First-principles data

Q: What does transition-state theory on rev-vdW-DF2//r²SCAN+rVV10 give for the etch step (*O)3Si(OH) + HF(g) + H2O(g) → (*O)3SiF + H2O(g) + H2O(g) (HF replacing OH, with H2O as the proton's relay) on amorphous SiO2 surface with an OH density of 4.1 nm⁻² (reactant-state bonds at one Si centre: r(Si–O) = 1.60/1.63/1.64/1.64 Å, cell area = 1.45 nm²) (remark: r2SCAN+rVV10 missed its lab check on barriers; one patch of a glass that a learned potential made; one site of one small amorphous model; the products lie above the transition state; the surface is metastable, as it has a lower form)?
A: The log10 of the rate constant of crossing the barrier in s⁻¹ (from the adsorbed state, 25 °C) is -1.5, the log10 of the rate constant of crossing the barrier in s⁻¹ (from the adsorbed state, 250 °C) is 4.4 and the log10 of the rate constant of crossing the barrier in s⁻¹ (from the adsorbed state, 600 °C) is 7.5.

Q: What does transition-state theory on HSE06-D3(BJ)//r²SCAN+rVV10 give for the reaction GeH3C4H9(g) → GeH2C4H9* + H* (dissociative adsorption) at the two atoms of one dimer (bare Si and bare Si) on unpassivated, adsorbate-free Si(001) surface, 2×1 (2.36 nm² slab cell) (remark: r2SCAN+rVV10 missed its lab check on barriers)?
A: The log10 of the rate constant of crossing the barrier in s⁻¹ (from the adsorbed state, 400 °C) is 9.9, the log10 of the rate constant of crossing the barrier in s⁻¹ (from the adsorbed state, 600 °C) is 10.5, the log10 of the rate constant of crossing the barrier in s⁻¹ (from the adsorbed state, 800 °C) is 10.8 and the log10 of the rate constant of crossing the barrier in s⁻¹ (from the adsorbed state, 1000 °C) is 11.0.

Q: What does transition-state theory on RPBE//r²SCAN+rVV10 give for the reaction PH3(g) → PH2* + H* (dissociative adsorption; PH2 goes to the Si atom and H to the Ge atom) at the two atoms of one dimer (bare Si and bare Ge) on unpassivated, adsorbate-free Si(001) surface, 2×1 (2.36 nm² slab cell) (remark: r2SCAN+rVV10 missed its lab check on barriers)?
A: The log10 of the rate constant of crossing the barrier in s⁻¹ (from the adsorbed state, 800 °C) is 8.9 and the log10 of the rate constant of crossing the barrier in s⁻¹ (from the adsorbed state, 1000 °C) is 9.5.